First-principles data

zinc-blende gallium monoarsenide in F-43m, V_{As}, charge +2, spin 1/2, about C3v symmetry, nucleus: As with 4 Ga at 2.45 to 2.46 Å, 6.02 Å from the atom with the most spin, mean of 3 alike | r²SCAN on HSE06 geometries (remark: this charge is never the stable one) | local spin population from Voronoi analysis 0.008 electrons
antiparallel bilayer of MoS2 sliding from AbA BaB to AbA CbC stacking, stacking written from the bottom layer up, anion sites capitalized | LDA (remark: not checked against measurements) | unit-cell parameter frozen at the single-layer value 3.120 Å | barrier to interlayer sliding (initial stacking AbA BaB) 30.62 meV per unit cell | sliding barrier per area (initial stacking AbA BaB) 3.631 meV Å⁻² | sliding barrier height (initial stacking AbA CbC) 4.35 meV per unit cell | peak interfacial shear stress for layers sliding out of the AbA BaB configuration 787 MPa
amorphous InGaZnO4 (cooled at 270 K/ps), 12 non-hydroxyl O atoms (those within 4 Å of the defect) at interstitial H (charge +1; as a hydroxyl; nearest metals In at 2.5 Å, Zn at 2.5 Å, Zn at 2.7 Å, Zn at 2.7 Å and In at 2.7 Å) | r2SCAN (remark: not checked against measurements; a learned potential made the glass; without the cell's charged background, about 0.2 eV higher per unit of positive charge) | mean O 1s binding energy shift in the initial-state approximation, relative to the same atoms without the defect 0.17 eV
Li and Sc co-doped wurtzite ZnO (8.33% and 8.33% of cation sites, respectively), stress-free, Zn40Li4Sc4O48 SQS supercell, one configuration, monodomain | LDA (remark: the same calculation in r2SCAN+rVV10 missed its lab check) | 33 component of the piezoelectric strain tensor d 17.8 pm/V | 31 component of the piezoelectric strain tensor d -8.0 pm/V | 15 component of the piezoelectric strain tensor d -12.9 pm/V | effective piezoelectric coefficient d33,f of a clamped film along c 7.77 pm/V